{"formula": "Zn8Se4Te3S", "sg": "R3m", "xc": "B1WC", "remark": "doubtful: it includes the strain energy of another functional's geometry", "formation energy referenced to the R3m phases of Zn₂SeTe and Zn₂SeS [meV per atom]": 12.65}
{"formula": "Zn₄Se₂TeS", "sg": "Pm", "xc": "Stillinger-Weber (force field)", "formation energy referenced to the R3m phases of Zn₂SeTe and Zn₂SeS [meV per atom]": 15.99}